With ωB97M-V//ωB97X-D3(BJ), we obtain for gaseous CoF(CO)3 (name: tricarbonylfluorocobalt) (remark: a ground state's spin is unsure) a cation energy change on optimisation from the neutral molecule's geometry of -0.71 eV. Calculations on gaseous PhCOOH (name: benzoic acid) with ωB97M-V//ωB97X-D3(BJ) yield a cation energy change on optimisation from the neutral molecule's geometry of -0.18 eV. With ωB97M-V//ωB97X-D3(BJ), we obtain for gaseous SiMe3Cl (name: chlorotrimethylsilane) a cation energy change on optimisation from the neutral molecule's geometry of -0.72 eV. With ωB97M-V//ωB97X-D3(BJ), we obtain for gaseous Pd(O2CH)2 (name: bis(formato)palladium) a cation energy change on optimisation from the neutral molecule's geometry of -0.09 eV and an energy change of the anion on relaxation from the neutral geometry of -1.19 eV. With ωB97M-V//ωB97X-D3(BJ), we obtain for gaseous Te(CF3)Cl (name: chloro(trifluoromethyl)tellurium) a cation energy change on optimisation from the neutral molecule's geometry of -0.16 eV and an energy change of the anion on relaxation from the neutral geometry of -1.05 eV. With ωB97M-V//ωB97X-D3(BJ), we obtain for gaseous Ta(OH) (name: hydroxotantalum) (remark: a ground state's spin is unsure) a cation energy change on optimisation from the neutral molecule's geometry of -0.07 eV. Calculations on gaseous Si(NMe2)3 (name: tris(dimethylamido)silicon) with ωB97M-V//ωB97X-D3(BJ) yield a cation energy change on optimisation from the neutral molecule's geometry of -1.39 eV and an energy change of the anion on relaxation from the neutral geometry of -0.94 eV. With ωB97M-V//ωB97X-D3(BJ), we obtain for gaseous TeEtCl (name: chloro(ethyl)tellurium) a cation energy change on optimisation from the neutral molecule's geometry of -0.06 eV and an energy change of the anion on relaxation from the neutral geometry of -1.11 eV. With ωB97M-V//ωB97X-D3(BJ), we obtain for gaseous i-Si4H10 (name: isotetrasilane) a cation energy change on optimisation from the neutral molecule's geometry of -0.90 eV. Calculations on gaseous Si(NH2)(OMe)2 (name: amidodimethoxosilicon) with ωB97M-V//ωB97X-D3(BJ) yield a cation energy change on optimisation from the neutral molecule's geometry of -1.82 eV and an energy change of the anion on relaxation from the neutral geometry of -0.82 eV. Calculations on gaseous BH2(SiH3) (name: (silyl)borane) with ωB97M-V//ωB97X-D3(BJ) yield a cation energy change on optimisation from the neutral molecule's geometry of -1.33 eV and an energy change of the anion on relaxation from the neutral geometry of -0.18 eV. Calculations on gaseous TiCl(NH2)2 (name: diamidochlorotitanium) with ωB97M-V//ωB97X-D3(BJ) yield a cation energy change on optimisation from the neutral molecule's geometry of -0.27 eV.